First-principles data

With DD-PBE0 on HSE06 geometries, we obtain for Al at the Zr position next to Ta at the Zr position in monoclinic zirconium(IV) oxide (P2$_{1}$/c, monoclinic) (charge -1, spin 1/2, about C1 symmetry, nucleus: Zr with 7 O at 2.04 to 2.28 Å, 3.4 Å from the atom with the most spin) (remark: hardly checked against measurements for such a metal; the isotropic part lacks core polarization) an axial ⁹¹Zr hyperfine coupling b (A∥ = a + 2b) of 0.61 MHz.